amorphous SiO2 film surface with an areal OH density of 4.1/nm², reaction O-[C5H13O2Si]* + Hf(NMe2)4 → O-Hf(NMe2)3* + [C5H13O2Si]NMe2 (Hf(NMe2)4 = tetrakis(dimethylamido)hafnium) at a full inhibitor layer of trimethoxy(propyl)silane (bound by Si(nPr)(OMe)3 + H* → SiC5H13O2* + CH4O; 2.8 per nm²), less one molecule per cell,, supercell area 1.45 nm², p_gas = 10 Pa
functional: transition-state theory on rev-vdW-DF2//r²SCAN+rVV10
remark: not checked against measurements; an unconfirmed saddle; one patch of a glass that a learned potential made; the slab has a lower form; with estimated vibrations
log10 of the net rate per site in s⁻¹, ignoring competing reactions (150 °C): -22.9
log10 of the net rate per site in s⁻¹, ignoring competing reactions (250 °C): -19.4
log10 of the net rate per site in s⁻¹, ignoring competing reactions (350 °C): -16.9